Simulation summary

When monoclinic lithium periodate (LiIO4) (P2/c, monoclinic) is calculated with HSE06 hybrid DFT, the computed direct gap Eg^dir is 2.95 eV.
We ran r2SCAN meta-GGA on the (110) surface plane of tetragonal AlCu3 (I4/mmm, tetragonal) and found that its surface energy per unit area is 1.84 J/m2.
We ran HSE06 hybrid DFT on trigonal potassium hexafluoroantimonate (KSbF6) (P-31c, trigonal) and found that its magnetic moment is 0.00 μB/atom.
When rhombohedral LuDyS3 (R32, rhombohedral) is calculated with r2SCAN meta-GGA, the V/N is 24.6 A^3/atom.